{"compound": "amorphous InGaZnO4 of low density (4.75 g/cm³)", "system": "Ga atom (bonded to 4 O; 2.96 Å from the defect) at interstitial H (charge -1; as H on metal; nearest metals Zn at 1.6 Å, In at 2.1 Å, Zn at 2.1 Å, Ga at 3.0 Å and In at 3.2 Å)", "method": "LAK on r2SCAN geometries", "remark": "such values missed their lab check; a learned potential made the glass; usually not the lowest form at this charge", "gallium-71 quadrupolar coupling C_Q [MHz]": -15.7}